First-principles data

Ir4Si5(001) (P2_1/m)/zinc sulfide (110) (F-43m) interface
functional: r²SCAN+rVV10
shortest distance across: 2.15 Å
interface dipole: -0.133 eV

palladium(110) (Fm-3m)/InGaN2(100) (Pmc2_1) [wurtzite (11-20)] interface
functional: r²SCAN+rVV10
shortest distance across: 2.08 Å
interface dipole: 0.499 eV

tantalum ditelluride (20-1) (C2/m)/indium germanate (110) (C2/m) interface
functional: r²SCAN+rVV10
shortest distance across: 3.01 Å
interface dipole: -0.789 eV

nickel subsulfide (10-11) (R32)/lithium oxide (111) (Fm-3m) interface
functional: r²SCAN+rVV10
shortest distance across: 2.08 Å
interface dipole: 2.03 eV